Calculated properties

crystal & system & method & remark & Hill bulk modulus [GPa] & Hill shear modulus [GPa] \\
\hline
La,H-codoped polar orthorhombic ZrO2 (Pca2₁) with La on 3.12% of cation sites and H on 1.56% of anion sites & fully relaxed, single Zr31LaO63H SQS & r²SCAN & not checked against measurements & 199 & 102 \\
non-centrosymmetric orthorhombic HfO2 (Pca2_1) with a cation-site La fraction of 12.5%, a compensating O-site vacancy fraction of 3.12% and the dopants filling neighbouring cation sheets one at a time perpendicular to the a direction & no external stress, supercell composition Hf28La4O62 & r²SCAN & not checked against measurements & 204 & 93 \\